Q: What does PBEsol give for HfZr<sub>2</sub>Co<sub>3</sub>Zn<sub>3</sub>In<sub>3</sub> (Imm2) (+1.5% biaxial strain parallel to (001), zero out-of-plane strain)?
A: The E(ε) − E(0) is 6.222 meV atom⁻¹ and the mean in-plane stress σ<sub>∥</sub> (positive = tensile) is 4.056 GPa.

Task: estimate the MACE-MPA-0 (machine-learned potential) result for Rh<sub>3</sub>PtGa<sub>2</sub> (P2/m) (biaxial ε<sub>∥</sub> = +2%, (001) plane).
Answer: volume 14.7 Å^3/atom

Task: estimate the r2SCAN result for chalcopyrite MgSnP<sub>2</sub>.
Answer: lowest optical phonon frequency at Γ (imaginary shown as negative) 90.46 cm-1, mean phonon thermal conductivity κ<sub>ph</sub> at a temperature of 300 K 18.96 W m⁻¹ K⁻¹, 300 K lattice thermal conductivity (LTC) transverse to the c axis 18.00 W m⁻¹ K⁻¹, c-axis component of the lattice thermal conductivity tensor at 300 K 20.89 W m⁻¹ K⁻¹ and mean κ<sub>lat</sub> of the monoisotopic crystal at T = 300 K 20.06 W m⁻¹ K⁻¹

Task: estimate the r2SCAN result for zinc-blende gallium antimonide.
Answer: speed of sound (longitudinal, polycrystalline) 4.174 km/s, aggregate shear-wave velocity V<sub>S</sub> 2.447 km/s and Debye temperature Θ<sub>D</sub> from the average sound velocity 263.4 K
In experiments on it, the longitudinal speed of sound is 4.26 km/s (298 K), the transverse speed of sound is 2.52 km/s and the Debye temperature is 265 K (bulk value).

Task: estimate the PBEsol result for BaLuO<sub>2</sub>Cl (P4mm).
Answer: electron band mass 0.41 m_0

Task: estimate the PBEsol result for ZrIn2Ga (I4/mmm).
Answer: D(E) averaged from about 0.2 eV below to about 0.2 eV above E<sub>F</sub> 0.299 states/eV per atom, mean Fermi velocity ⟨v<sub>F</sub>⟩ 7.256 10⁵ m/s, Voigt–Reuss–Hill shear modulus 63.56 GPa, Young's modulus E in the Hill approximation 156.1 GPa, elastic stiffness coefficient c<sub>11</sub> 162.2 GPa and elastic stiffness coefficient c<sub>12</sub> 90.17 GPa

Task: estimate the GAM result for ScIrCoIn (F-43m).
Answer: K<sub>0</sub> 138 GPa

Task: estimate the HSE06+BSE result for hafnium oxide (P4<sub>2</sub>/nmc) (biaxial ε<sub>∥</sub> = +3%, (110) plane).
Answer: refractive index at 589 nm including excitonic effects 2.249
In experiments on unstrained HfO2 (phase not stated), the refractive index is 1.95 (infrared).